Task: estimate the HSE result for the vacancy–nitrogen complex (v(Ga)–N(As)) in gallium arsenide GaAs (charge -2, spin 1/2, about C1 symmetry, nucleus: As with 4 Ga at 2.45 to 2.50 Å, 7.71 Å from the atom with the most spin) (remark: the isotropic part lacks core polarization; in a test radical the isotropic part was over 25% off the all-electron value).
Answer: A_iso(⁷⁵As) 19.5 MHz and ⁷⁵As anisotropic hyperfine constant b (A∥ = a + 2b) 13.9 MHz